Simulation summary

Within GGA-PBEsol, BaIrIn4 in Pmma (r2SCAN structure, axes b < c < a) is found to have a specific Sharvin conductance, (111) plane of 0.300 ×10¹⁵ S/m².
Within r²SCAN, a P dopant on an Al site (P_{Al}) in wurtzite aluminum nitride (charge -2, P relaxed off the site) is found to have an on-site force constant of P along the softest direction of 12.7 eV/Å², an on-site IFC of P (intermediate axis) of 13.4 eV/Å² and an on-site IFC of P (stiffest axis) of 18.2 eV/Å².
interstitial Mo in amorphous Ga₂O₃ (charge +3, Fermi level at mid-gap, mean over cells' lowest sites) was studied in HSE06 on r2SCAN geometries (remark: not checked against measurements; a learned potential made the glass; an electronic state is unsure), where its insertion energy relative to an isolated Mo atom equals -8.13 eV.
Within PBEsol ΔSCF on r2SCAN+rVV10 geometries, a Hf atom (in Cl2HHfO; bonded to O and 2 Cl, and to 3 O of the surface) of the adsorbed product of the step O-HfCl3* + H2O → O-HfCl2(OH)* + HCl (earlier: HfCl4 binds at O-H and loses Cl as HCl) on hydroxylated monoclinic HfO2(-111), with 2.3 terminal OH and 2.3 bridging OH per nm² (coverage 0.76 per nm²) (remark: its lab check passed, but had no case like this; its calibration, in a metal, may not carry over; the product may have lower forms; less sure for a transition metal in a compound) is found to have a Hf 4f7/2 core-level binding energy (CLBE, from the surface's pre-adsorption vacuum level, aligned to one measured peak) of 21.46 eV.
Si impurity at the Σ9 (114)[11̄0] symmetric tilt grain boundary in body-centered cubic Mo (substituting for Mo 3.6 Å from the boundary plane, one solute atom per 0.84 nm²) was studied in r²SCAN (remark: this method missed its lab check), where its E_seg relative to a substitutional site in bulk Mo (negative if bound) equals -0.05 eV.
rhenium cluster (n = 6) on a monolayer WSe₂ support (unreacted with the surface) was studied in r2SCAN+rVV10 (remark: this method missed its lab check), where its energy of the heaped or upright form less the flat-lying form equals -3.25 eV.
Within scalar-relativistic MP2, a free pair of neutral yttrium and lutetium atoms (lowest electronic state found, classical scattering by the repulsive part of the potential, by centre-of-mass energy) (remark: not checked against measurements; far from CCSD(T), as second order isn't enough) is found to have a transport cross section at 100 eV of 4.92 Å², a transport cross section at 300 eV of 3.17 Å² and a transport cross section at 1000 eV of 1.81 Å².
the gas-phase dissociative electron attachment e⁻ + CrBr4 → CrBr3⁻ + Br was studied in r2SCAN-D4//ωB97X-D3(BJ) (remark: not checked against measurements), where its thermochemical threshold E_th(0 K) equals -1.02 eV.
CH3C(CH2)NC adsorbed on Ni/Si-terminated NiSi(111) precovered with 13.0 Si per nm² (1.16 nm² cell) was studied in optB88-vdW//rev-vdW-DF2 (remark: the same calculation in rev-vdW-DF2 missed its lab check on clean surfaces; the surface itself rearranges), where its ΔE_form with CH₄, NH₃ and H₂ gases as the energy reference equals 4.52 eV and its ΔE_ads relative to the clean surface (positive = weaker adsorption) equals 0.53 eV.
Within optB86b-vdW on r2SCAN geometries, Al at an interstitial site (Alᵢ) in niobium nitride in P6̄m2 (remark: not checked against measurements) is found to have a dissolution energy of Al, referenced to bulk Al of 7.62 eV.
Within HSE06+D3(BJ)//r2SCAN+rVV10, a 6-atom Ir cluster on CH₃-terminated Si(111), with one CH₃ per top-layer Si atom (lowest form found, unreacted with the surface) (remark: the same calculation in r2SCAN+rVV10 missed its lab check; a larger cell may hold a lower, longer shape; rests on an intact structure that is metastable against reacting with the surface) is found to have an E_bind per atom, free-atom reference (positive = stable) of 3.69 eV and an E_frag (4 + 2 atoms, fragments adsorbed) of 4.96 eV.
Within r2SCAN+rVV10, the reaction Mo(CO)6 → Mo(CO)5* + CO* at a full inhibitor layer of butylamine (bound by BuNH2 → C4H10N* + ½ H2; 6.1 per nm²), less one molecule per cell, on bare W(110) (1.48 nm² cell) (remark: the inhibitors move aside, over an unknown barrier) is found to have a Bader charge of the reacting Mo atom at the transition state of 1.36 e and a Bader charge of the reacting C atom at the transition state of -0.06 e.
the CHCHCC(C)O adsorbate on Ir(211) was studied in RPBE//rev-vdW-DF2 (remark: the same calculation in rev-vdW-DF2 missed its lab check), where its ΔE_form with CH₄, H₂O and H₂ gases as the energy reference equals 7.21 eV.
Within r2SCAN+rVV10, wurtzite-type GaN doped with magnesium on 4.17% of the cation sites and oxygen on 4.17% of the anion sites (stress-free, one quasi-random Ga46Mg2N46O2 cell, uniform polarization reversal through the layered hexagonal structure) is found to have a V/N_cation at the transition state of 22.21 Å^3, a transition-state c/a ratio of 1.414 and a calculated band gap E_g (at the transition state) of 1.89 eV.
Within BEEF-vdW on rescaled rev-vdW-DF2 geometries, Si-terminated IrSi(011) with one Ir atom 3.5 Å below the surface replaced by W (axes b < a < c) (remark: the same calculation in rev-vdW-DF2 missed its lab check on pure metals) is found to have a formation energy of substitutional W on the Ir site (referenced to the elemental solids) of 1.74 eV.
the aqueous reaction with reactants H₂O and GeCl₂(OH)(OGeH₃) and products GeH₃(OH) and GeCl₂(OH)₂ (undissociated molecules at 1 mol/L in pure water, no explicit solvent) was studied in PBE0-D3(BJ)/SMD//B3LYP-D4 (remark: checked against only a few measurements), where its reaction Gibbs energy Δ_rG at 25 °C equals -1.0 kJ mol⁻¹.